[HSE06] NiRhMg4 (P4/mmm, no. 123): ΔEf = -0.33 eV per atom
[r2SCAN] LiHfIrSn (F-43m): ΔEf = -0.84 eV per atom
[PET-MAD-S 1.6 (machine-learned potential)] BeNa2GeSe3S (P1, no. 1): ΔEf = -0.95 eV per atom
[HSE06] AlSrSi (P4/nmm, no. 129) (remark: doubtful: it includes the strain energy of another functional's geometry): ΔEf = -0.29 eV per atom
[SG4] B2AsSb (R3m): ΔEf = 0.25 eV per atom
[PET-MAD-S 1.6 (machine-learned potential)] Pb4CdS2Se3 (Imm2, no. 44): ΔEf = -0.49 eV per atom
[r2SCAN+SOC] Sc2ZnC (P63/mmc) (remark: doubtful: it includes the strain energy of another functional's geometry): ΔEf = -0.47 eV per atom
[PBEsol] InLa3Mg2 (Cmmm, no. 65): ΔEf = -0.24 eV per atom
[r2SCAN] HfScZnGa (F-43m): ΔEf = -0.42 eV per atom
[SevenNet-l3i5 (machine-learned potential)] Hf4CB3 (Pm-3m, no. 221): ΔEf = -0.57 eV per atom
[LDA] ZnCaBa (P4/mmm, no. 123): ΔEf = -0.11 eV per atom
[HSE06] SnSe (Cmc2_1, no. 36) (remark: doubtful: it includes the strain energy of another functional's geometry): ΔEf = -0.43 eV per atom; vs measured: SnSe (Pnma): formation enthalpy -88.7 kJ/mol, or -0.45966 eV/atom
[PBEsol] Li6PO5Cl (F-43m): ΔEf = -2.25 eV per atom
[PBEsol] In3Au (Pmm2, no. 25): ΔEf = -0.02 eV per atom
[HSE06] La2Zn4AlGa3 (C222): ΔEf = -0.53 eV per atom
[PBEsol] InZn2Ti3 (P4/mmm, no. 123): ΔEf = -0.21 eV per atom
[LDA] CuNiBa2 (Amm2, no. 38): ΔEf = 0.17 eV per atom
[HSE06] Hf6NbCr2In3 (Cmmm): ΔEf = 0.03 eV per atom
[AM05] In3BP4 (R3m, no. 160) (remark: doubtful: it includes the strain energy of another functional's geometry): ΔEf = 0.06 eV per atom
[WC] Ni2Lu2GeSi (P-6m2, no. 187) (remark: doubtful: it includes the strain energy of another functional's geometry): ΔEf = -0.80 eV per atom
[SG4] W3Si2Ge4 (C2, no. 5): ΔEf = -0.14 eV per atom
[PET-MAD-S 1.6 (machine-learned potential)] ThSrI6 (R-3, no. 148): ΔEf = -1.81 eV per atom
[RPA@r2SCAN] VTiTa2C4 (Pmm2, no. 25) (remark: doubtful: it includes the strain energy of another functional's geometry): ΔEf = -0.18 eV per atom
[r2SCAN] MnNi4Ge3 (Im-3m, no. 229) (remark: not the ground state): ΔEf = -0.13 eV per atom
[AM05] In6Cu3Hf2La (C2/m, no. 12) (remark: doubtful: it includes the strain energy of another functional's geometry): ΔEf = -0.13 eV per atom
[vdW-DF-cx] InB4N2As3 (R3m, no. 160) (remark: doubtful: it includes the strain energy of another functional's geometry): ΔEf = 0.09 eV per atom
[PET-OMAD-S (machine-learned potential)] Cu2ScLa (Fm-3m, no. 225): ΔEf = -0.10 eV per atom
[r2SCAN] Cd3HgTe4 (I-42m, no. 121): ΔEf = -0.47 eV per atom
[PBEsol] Ti2CAs (R3m, no. 160): ΔEf = -0.94 eV per atom
[PBEsol] TiZrHf4N4 (P2/m, no. 10): ΔEf = -1.55 eV per atom
[HSE06] Al4InP4Sb (R3m, no. 160) (remark: doubtful: it includes the strain energy of another functional's geometry): ΔEf = -0.52 eV per atom
[r2SCAN+D3(BJ)] SnBeLi2Se4 (I-4, no. 82) (remark: doubtful: it includes the strain energy of another functional's geometry): ΔEf = -0.97 eV per atom